Task: estimate the RPBE on r²SCAN geometries result for Ca solute in hafnium(III) nitride [Fm-3m] (chemical-potential range limited by precipitation of the pure elements or by vacancies forming spontaneously, without other compounds as competing phases) (remark: the same calculation in r2SCAN missed its lab check).
Answer: Hf-rich equilibrium activation enthalpy of diffusion via V_Hf, with its most stable site as the zero of energy 5.14 eV and activation energy for Hf-vacancy-mediated diffusion at equilibrium under N-rich conditions, referenced to the most stable site 4.38 eV

Task: estimate the RPBE on r²SCAN geometries result for Re solute in hafnium(IV) carbide [Fm-3m] (chemical-potential range limited by precipitation of the pure elements or by vacancies forming spontaneously, without other compounds as competing phases) (remark: the same calculation in r2SCAN missed its lab check; this route is in doubt).
Answer: Hf-rich equilibrium activation enthalpy of diffusion via V_Hf, with its most stable site as the zero of energy 11.41 eV and activation energy for Hf-vacancy-mediated diffusion at equilibrium under C-rich conditions, referenced to the most stable site 10.29 eV